DFT results

When the H interstitial next to a Mn-on-Ga substitution in wurtzite gallium(III) nitride (charge +1, spin 2, about Cs symmetry, nucleus: N with 4 Ga at 1.98 to 2.02 Å and 1 Mn at 2.43 Å, 2.43 Å from the atom with the most spin) is calculated with r2SCAN on HSE06 geometries, the e²Qq/h (¹⁴N) is 0.41 MHz and the net unpaired spin inside the atomic Voronoi polyhedron is 0.076 electrons. When a N-site vacancy next to a Be-on-Al substitution in wurtzite aluminum nitride (P6_3mc, hexagonal) (charge -1, spin 1/2, about Cs symmetry, nucleus: N with 4 Al at 1.87 to 1.92 Å, 3.66 Å from the atom with the most spin, mean of 2 alike) is calculated with PBEsol on HSE06 geometries (remark: the sign means little, as η is near 1), the e²Qq/h (¹⁴N) is -0.25 MHz. We ran r2SCAN on HSE06 geometries on a vacancy of B next to interstitial H in BN (F-43m) (charge 0, spin 1, about C3v symmetry, nucleus: N with 1 H at 1.02 Å and 3 B at 1.55 Å, 2.76 Å from the atom with the most spin) and found that its e²Qq/h (¹⁴N) is 0.26 MHz and its net unpaired spin inside the atomic Voronoi polyhedron is 0.004 electrons.